First-principles data

the third transition state in the aqueous cleavage of the Si-Si bond of Si(BH3⁻)(SiH3)(OH)-SiH3 (a cluster model of silicon with boron) by OH⁻, 3 further explicit waters, etchant at 1 mol/L, associative path; at this point: H transfer
functional: B3LYP-D4/C-PCM
remark: continuum solvation is poor at so high a charge
Si-Si distance (bond to the leaving group): 4.121 Å
magnitude of the imaginary frequency: 1171 cm-1

the second transition state in the aqueous cleavage of the Si-Si bond of Si(SiH3)2(OH)-SiH3 (a cluster model of silicon) by water, 3 further explicit waters, in pure water, associative path; at this point: Si-Si breaks and 2 H transfers
functional: B3LYP-D4/C-PCM
Si-Si distance (bond to the leaving group): 3.648 Å
magnitude of the imaginary frequency: 38 cm-1

first intermediate in the aqueous oxidation of the Si-Si bond of SiH2(OH)-Si(SiH3)2GeH3 (a cluster model of SiGe) by H2O2, 3 further explicit waters, etchant at 1 mol/L, multistep oxidation; at this point: adduct
functional: B3LYP-D4/C-PCM
Si-Si distance (bond to the leaving group): 2.374 Å

second intermediate in the aqueous cleavage of the Si-Si bond of Si(OH)3-SiH3 (a cluster model of silicon) by F⁻, 6 further explicit waters, etchant at 1 mol/L, associative path; at this point: with the bond broken and a new group on the center
functional: B3LYP-D4/C-PCM
Si-Si distance (bond to the leaving group): 4.249 Å
Si-F distance (new bond): 1.616 Å
angle between the new bond and the bond to the leaving group: 95 degrees

first intermediate in the aqueous cleavage of the Si-Si bond of Si(OH)3-SiH3 (a cluster model of silicon) by NH3, 3 further explicit waters, etchant at 1 mol/L, associative path; at this point: adduct
functional: B3LYP-D4/C-PCM
Si-Si distance (bond to the leaving group): 2.359 Å
Si-N distance (new bond): 2.052 Å
angle between the new bond and the bond to the leaving group: 91 degrees

solute Si(NH2)3-SiH3 in liquid H2O, before reaction begins at the bond denoted by the dash
functional: B3LYP-D4/C-PCM
Si-Si distance (bond to the leaving group): 2.356 Å

second transition state in the aqueous cleavage of the Si-Si bond of Si(OH)3-SiH2OH (a cluster model of silicon) by HF, 3 further explicit waters, etchant at 1 mol/L, associative path; at this point: Si-Si breaks
functional: B3LYP-D4/C-PCM
Si-Si distance (bond to the leaving group): 3.077 Å
magnitude of the imaginary frequency: 138 cm-1

third transition state in the aqueous cleavage of the Si-Si bond of SiH2(SiH3)-SiH3 (a cluster model of silicon) by water (helped by NH3), 3 further explicit waters, etchant at 1 mol/L, associative path; at this point: H transfer
functional: B3LYP-D4/C-PCM
Si-Si distance (bond to the leaving group): 4.166 Å
magnitude of the imaginary frequency: 722 cm-1

the first intermediate in the aqueous cleavage of the Si-Si bond of Si(SiH3)F2-SiH3 (a cluster model of silicon) by H2F3⁻, 3 further explicit waters, etchant at 1 mol/L, associative path; at this point: adduct
functional: B3LYP-D4/C-PCM
Si-Si distance (bond to the leaving group): 2.355 Å

second transition state in the aqueous cleavage of the Si-Si bond of SiH2(OH)-SiH(SiH3)2 (a cluster model of silicon) by F⁻, 3 further explicit waters, etchant at 1 mol/L, associative path; at this point: Si-Si breaks
functional: B3LYP-D4/C-PCM
Si-Si distance (bond to the leaving group): 3.143 Å
magnitude of the imaginary frequency: 73 cm-1

second transition state in the aqueous oxidation of the Si-Si bond of SiHF2-SiH3 (a cluster model of silicon) by HO2⁻, 3 further explicit waters, etchant at 1 mol/L, multistep oxidation; at this point: Si-O forms and Si-O breaks
functional: B3LYP-D4/C-PCM
Si-Si distance (bond to the leaving group): 2.356 Å
magnitude of the imaginary frequency: 51 cm-1

second intermediate in the aqueous cleavage of the Si-Si bond of SiH2(OH)-SiF3 (a cluster model of silicon) by F⁻, 3 further explicit waters, etchant at 1 mol/L, associative path; at this point: with the bond broken and a new group on the center
functional: B3LYP-D4/C-PCM
Si-Si distance (bond to the leaving group): 4.467 Å
Si-F distance (new bond): 1.634 Å
angle between the new bond and the bond to the leaving group: 174 degrees